First-principles data

ordered Ga₀.₁₂₅Al₀.₈₇₅N in Cm, interstitial B (Bᵢ), chemically ordered alloy
functional: r2SCAN with HSE06 band edges
remark: a lower state may be missing; the host's gap may be too narrow
(+1/+2) level relative to the valence band maximum: 2.93 eV
(+1/+2) level's depth below the conduction band minimum: 2.30 eV
(0/+1) level relative to the valence band maximum: 3.52 eV
(0/+1) level's depth below the conduction band minimum: 1.70 eV
(-1/0) level relative to the valence band maximum: 4.08 eV
(-1/0) level's depth below the conduction band minimum: 1.15 eV

2H-WSe2 in P63/mmc, Ta on W's site
functional: DD-RSH-CAM
remark: spin-orbit coupling matters here, and is left out; may be too deep; less sure for a partly filled d or f shell; this method missed its lab check
(-1/0) level relative to the valence band maximum: 0.20 eV
(-1/0) level's depth below the conduction band minimum: 1.31 eV

monoclinic HfO2 in P21/c, W on Hf's site, net spin 1 μB at charge +1 and 2 μB at charge 0
functional: r2SCAN
remark: this method missed its lab check
(0/+1) level relative to the valence band maximum: 2.80 eV
(0/+1) level's depth below the conduction band minimum: 1.79 eV

diamond cubic Si in Fd3̄m, interstitial N (Nᵢ), lowest-energy configuration for each charge state
functional: HSE06
(0/+1) level relative to the valence band maximum: 0.49 eV
pressure coefficient of the (+1/0) charge transition level with respect to the valence band edge: -11 meV/GPa
pressure coefficient of the energy separation from the (+1/0) level up to the CBM: -7 meV/GPa
measured: Si (Fd-3m): defect level below the conduction band 0.142 eV (for N, donor, ion implanted at 625 C, possibly interstitial N)

Ru_i in amorphous Si₂N₂O, ensemble mean over amorphous models, lowest-energy site in each
functional: r2SCAN
remark: not checked against measurements; a learned potential made the glass; the guest binds to a flaw of the glass in some cells
(+1/+2) level relative to the valence band maximum: 0.21 eV
(0/+1) level relative to the valence band maximum: 0.88 eV
(-1/0) level relative to the valence band maximum: 1.79 eV

α-quartz SiO2 in P3221, interstitial Ag, net spin 0 μB at charge +1 and 1 μB at charge 0
functional: HSE06
remark: one charge is never the lowest (negative U)
(0/+1) level relative to the valence band maximum: 6.18 eV
(0/+1) level's depth below the conduction band minimum: 1.64 eV

ferroelectric orthorhombic O₂Zr, Ru incorporated on the Zr sublattice (Ru_{Zr})
functional: G0W0 from r2SCAN + r2SCAN relaxation energies
remark: less sure for a partly filled d or f shell; the host's gap may be too narrow; not converged with the cell's size; not checked against measurements
(-2/-1) level relative to the valence band maximum: 3.91 eV
(-4/-2) level relative to the valence band maximum: 4.65 eV

diamond-cubic Ge in Fd3̄m, substitutional N impurity (N_{Ge}), lowest-energy configuration for each charge state
functional: r2SCAN
remark: one charge would lose its carrier to a band
(0/+1) level relative to the valence band maximum: -0.02 eV
pressure coefficient of the (+1/0) charge transition level with respect to the valence band edge: 11 meV/GPa
pressure coefficient of the energy separation from the (+1/0) level up to the CBM: 35 meV/GPa

substitutional nitrogen impurity (N_O) in amorphous InGaZnO₄, on O site, pre-defect bond distances 1.91 Å to Zn and 2.09/2.18/2.27 Å to In
functional: HSE06
remark: a learned potential made the glass; not checked against measurements, and a related check on crystals missed; one site in one model
(-1/+1) level relative to the valence band maximum: 1.16 eV

interstitial O in amorphous In-Ga oxide (In:Ga = 1:1), at a site where it rests at charge 0 as a peroxide ion, with O bonded to In at 2.24 Å, In at 2.39 Å, In at 2.63 Å, and O bonded to In at 2.13 Å, In at 2.17 Å, Ga at 2.34 Å
functional: HSE06 (relaxed in HSE06)
remark: a learned potential made the glass; not checked against measurements, and a related check on crystals missed; one site in one model
(-2/0) level relative to the valence band maximum: 1.50 eV

4H-CSi, B–O complex (B_{Si}–Oᵢ), lowest-energy configuration for each charge state
functional: HSE06
remark: not checked against measurements
(-1/0) level relative to the valence band maximum: 0.99 eV
pressure coefficient of the (0/-1) charge transition level with respect to the valence band edge: -15 meV/GPa
pressure coefficient of the energy separation from the (0/-1) level up to the CBM: 18 meV/GPa

W-site Ag in free-standing 2H-WS₂ single layer
functional: r2SCAN+rVV10
remark: such values missed their lab check
(-2/-1) level relative to the valence band maximum: 2.41 eV
(-2/-1) level's depth below the conduction band minimum: -0.43 eV
ε(-1/-2) − E_vac: -3.55 eV

Ti on Te's site in free-standing monolayer 2H-MoTe2
functional: dielectric-dependent range-separated hybrid r2SCAN
remark: such values missed their lab check
(0/+1) level relative to the valence band maximum: 0.30 eV
(0/+1) level's depth below the conduction band minimum: 1.60 eV
ε(+1/0) − E_vac: -5.10 eV

β-N₄Si₃, Y incorporated on the Si sublattice (Y_{Si})
functional: G0W0 from r2SCAN + r2SCAN relaxation energies
remark: less sure for a partly filled d or f shell; the host's gap may be too narrow; not converged with the cell's size; not checked against measurements
(-1/0) level relative to the valence band maximum: 0.98 eV

sphalerite SeZn, interstitial Ti (Tiᵢ)
functional: DD-RSH-CAM
remark: a lower state may be missing; less sure for a partly filled d or f shell; a charge may not be stable; this method missed its lab check
(+2/+3) level relative to the valence band maximum: 0.20 eV
(+2/+3) level's depth below the conduction band minimum: 2.88 eV

nitrogen substituting for oxygen in amorphous indium gallium zinc oxide (In:Ga:Zn = 1:2:1), site: O, original bonds: O–Ga 1.88 Å, O–Ga 1.93 Å, O–Ga 1.98 Å
functional: r2SCAN
remark: a learned potential made the glass; not checked against measurements, and a related check on crystals missed; one site in one model; includes a lasting rearrangement of the glass
(-1/+1) level relative to the valence band maximum: 0.78 eV